Task: estimate the PBE0 result for a silicon–hydrogen defect pair (Si_Ge–H_i) in argutite (GeO2).
Answer: complex binding energy (Si_Ge^{0} + H_i^{+} → (Si_Ge-H_i)^{+}, isolated defects minus complex) 0.14 eV

Task: estimate the PBE0 result for a silicon–hydrogen defect pair (Si_Ga–H_i) in β-Ga2O3 [C2/m].
Answer: complex binding energy (Si_Ga^{+} + H_i^{+} → (Si_Ga-H_i)^{2+}, isolated defects minus complex) -0.30 eV

Q: What does PBE0 give for a strontium–strontium defect pair (Sr_Hf–Sr_Hf) in monoclinic ordered Hf0.5Zr0.5O2 [Pc] (an ordered alloy)?
A: The complex binding energy (Sr_Hf^{2-} + Sr_Hf^{0} → (Sr_Hf-Sr_Hf)^{2-}, isolated defects minus complex) is 0.28 eV.

Task: estimate the PBE0 result for Si on Zn's site next to Sn on Zn's site in wurtzite ZnO [P63mc] (remark: Si_Zn–Sn_Zn(+4) may not be converged).
Answer: complex binding energy (Si_Zn^{2+} + Sn_Zn^{2+} → (Si_Zn-Sn_Zn)^{4+}, isolated defects minus complex) -1.57 eV